Computed values

Compound	Space group	Case	Functional	Remark	Surface energy [J/m2]
MnFe₆Al₅(0 1 0)	Cmmm	t_film = 6.0 Å	SCAN+rVV10	doubtful: it includes the strain energy of another functional's geometry	2.18